DFT results

According to rev-vdW-DF2, solid Ga2(C7H17N2)2Cl2H2 (C7H17N2 has SMILES CN(C)CC(C)(C)C[NH-]) (molecular crystal, space group P21/c, 2 formula units per primitive cell) has a mean Ga-Cl bond length of 2.274 Å, a mean Ga-N bond length of 2.144 Å, a min. intermol. C-C dist. of 3.38 Å, a min. intermol. Cl-H dist. of 2.90 Å, a min. intermol. H-H dist. of 2.33 Å and a min. intermol. Ga-C dist. of 4.22 Å.
At the rev-vdW-DF2 level, solid Ga(C13H35N3Si3)Cl (C13H35N3Si3 has SMILES C[Si](C)(C)[N-]CCN(CC[N-][Si](C)(C)C)[Si](C)(C)C) (molecular crystal, space group P21/c, 4 formula units per primitive cell, hypothetical packing copied from the Al analogue) shows a mean Ga-Cl bond length of 2.228 Å, a mean Ga-N bond length of 1.953 Å, a min. intermol. Cl-H dist. of 2.71 Å, a min. intermol. H-H dist. of 2.15 Å and a min. intermol. Si-H dist. of 3.17 Å.